Simulation summary

* O-site N dopant in low-density a-InGaZnO₄ (5.24 g/cc), O site originally coordinated by Ga (1.83 Å), Zn (1.98 Å) and In (2.05 Å): HISS (remark: a learned potential made the glass; not checked against measurements, and a related check on crystals missed; a single hole may be bound too weakly; one site in one model) transition level below conduction band (+1/0) 2.62 eV, transition level below conduction band (0/-1) 1.14 eV, transition level above valence band (+1/0) 0.73 eV, transition level above valence band (0/-1) 2.22 eV